Computed values

With r2SCAN, we obtain for Sn₂Hf₆B (space group P6̄2m) an ε2 at 0.5 eV excluding the intraband (Drude) term of 29, an ε2 at 0.75 eV excluding the intraband (Drude) term of 27, an ε2 at 1 eV excluding the intraband (Drude) term of 23, an ε2 at 1.25 eV excluding the intraband (Drude) term of 24, an ε2 at 1.5 eV excluding the intraband (Drude) term of 26 and an ε2 at 2 eV excluding the intraband (Drude) term of 23.
With r2SCAN, we obtain for Zn₃PtRh₂ (space group P4/mmm) an ε2 at 0.5 eV excluding the intraband (Drude) term of 72, an ε2 at 0.75 eV excluding the intraband (Drude) term of 25, an ε2 at 1 eV excluding the intraband (Drude) term of 18, an ε2 at 1.25 eV excluding the intraband (Drude) term of 17, an ε2 at 1.5 eV excluding the intraband (Drude) term of 17 and an ε2 at 2 eV excluding the intraband (Drude) term of 17.
With r2SCAN, we obtain for Al₂Au₄Mg₃ (space group C2/m) an ε2 at 0.5 eV excluding the intraband (Drude) term of 85, an ε2 at 0.75 eV excluding the intraband (Drude) term of 59, an ε2 at 1 eV excluding the intraband (Drude) term of 43, an ε2 at 1.25 eV excluding the intraband (Drude) term of 28, an ε2 at 1.5 eV excluding the intraband (Drude) term of 20 and an ε2 at 2 eV excluding the intraband (Drude) term of 14.
Calculations on Ag₅MgLa₆ (space group Immm) with r2SCAN yield an ε2 at 0.5 eV excluding the intraband (Drude) term of 56, an ε2 at 0.75 eV excluding the intraband (Drude) term of 34, an ε2 at 1 eV excluding the intraband (Drude) term of 25, an ε2 at 1.25 eV excluding the intraband (Drude) term of 23, an ε2 at 1.5 eV excluding the intraband (Drude) term of 18 and an ε2 at 2 eV excluding the intraband (Drude) term of 12.
Calculations on Chevrel-phase Mo₆YbS₈ with r2SCAN yield an ε2 at 3 eV excluding the intraband (Drude) term of 13 and an ε2 at 5 eV excluding the intraband (Drude) term of 11.
Calculations on Sc₅SbSe₄ (space group Immm) with r2SCAN yield an ε2 at 3 eV excluding the intraband (Drude) term of 6.0 and an ε2 at 5 eV excluding the intraband (Drude) term of 7.7.
Calculations on Cd₃Lu (space group Cmcm) with r2SCAN yield an ε2 at 0.5 eV excluding the intraband (Drude) term of 64, an ε2 at 0.75 eV excluding the intraband (Drude) term of 46, an ε2 at 1 eV excluding the intraband (Drude) term of 35, an ε2 at 1.25 eV excluding the intraband (Drude) term of 29, an ε2 at 1.5 eV excluding the intraband (Drude) term of 24 and an ε2 at 2 eV excluding the intraband (Drude) term of 16.
With r2SCAN, we obtain for LaPdGa2 (space group R-3m) an ε2 at 0.5 eV excluding the intraband (Drude) term of 81, an ε2 at 0.75 eV excluding the intraband (Drude) term of 54, an ε2 at 1 eV excluding the intraband (Drude) term of 33, an ε2 at 1.25 eV excluding the intraband (Drude) term of 19, an ε2 at 1.5 eV excluding the intraband (Drude) term of 14 and an ε2 at 2 eV excluding the intraband (Drude) term of 8.1.
Calculations on AgPdSc₄ (space group F4̄3m) with r2SCAN yield an ε2 at 0.5 eV excluding the intraband (Drude) term of 65, an ε2 at 0.75 eV excluding the intraband (Drude) term of 29, an ε2 at 1 eV excluding the intraband (Drude) term of 33, an ε2 at 1.25 eV excluding the intraband (Drude) term of 25, an ε2 at 1.5 eV excluding the intraband (Drude) term of 24 and an ε2 at 2 eV excluding the intraband (Drude) term of 23.
Calculations on Rh₉Nb₂Sc (space group P4/mmm) with r2SCAN yield an ε2 at 0.5 eV excluding the intraband (Drude) term of 38, an ε2 at 0.75 eV excluding the intraband (Drude) term of 40, an ε2 at 1 eV excluding the intraband (Drude) term of 55, an ε2 at 1.25 eV excluding the intraband (Drude) term of 43, an ε2 at 1.5 eV excluding the intraband (Drude) term of 40 and an ε2 at 2 eV excluding the intraband (Drude) term of 43.
With r2SCAN, we obtain for AlZnTi (space group P6̄m2) an ε2 at 0.5 eV excluding the intraband (Drude) term of 34, an ε2 at 0.75 eV excluding the intraband (Drude) term of 34, an ε2 at 1 eV excluding the intraband (Drude) term of 31, an ε2 at 1.25 eV excluding the intraband (Drude) term of 25, an ε2 at 1.5 eV excluding the intraband (Drude) term of 21 and an ε2 at 2 eV excluding the intraband (Drude) term of 15.
With r²SCAN+rVV10, we obtain for BiCuTi (space group Pmma) an ε2 at 3 eV excluding the intraband (Drude) term of 15 and an ε2 at 5 eV excluding the intraband (Drude) term of 8.1.
Calculations on ZnAg₂Mg₂ (space group C2/m) with r2SCAN yield an ε2 at 0.5 eV excluding the intraband (Drude) term of 54, an ε2 at 0.75 eV excluding the intraband (Drude) term of 15, an ε2 at 1 eV excluding the intraband (Drude) term of 8.6, an ε2 at 1.25 eV excluding the intraband (Drude) term of 10, an ε2 at 1.5 eV excluding the intraband (Drude) term of 16 and an ε2 at 2 eV excluding the intraband (Drude) term of 20.
Calculations on HfMoCu (space group P4/nmm) with r2SCAN yield an ε2 at 3 eV excluding the intraband (Drude) term of 22 and an ε2 at 5 eV excluding the intraband (Drude) term of 12.
With r2SCAN, we obtain for SrRhIrSn2 (space group P4/nmm) an ε2 at 3 eV excluding the intraband (Drude) term of 7.6 and an ε2 at 5 eV excluding the intraband (Drude) term of 5.6.
With r2SCAN, we obtain for CaAu4Zn2 (space group I4/mmm) an ε2 at 3 eV excluding the intraband (Drude) term of 6.5 and an ε2 at 5 eV excluding the intraband (Drude) term of 5.0.